First-principles data

At the HSE06 (partly with r2SCAN force constants) + T-matrix and Boltzmann transport level, Au on Si's site in 4H-SiC (P63mc) (4H polytype, hexagonal (h) Si site, charge -1, 2 unpaired electrons, no free-carrier scattering, 1e20 defects/cm³, averaged over directions) (remark: the same calculation in r2SCAN missed its lab check on dopants that give free carriers; the defect's scattering is probably a little low; leaves out scattering by the defect's spin or reorientation; from a small supercell, whose images affect the defect strongly; the force constants are rough) shows a lattice thermal conductivity at 300 K (with only the defect's force-constant change) of 157 W/(m K).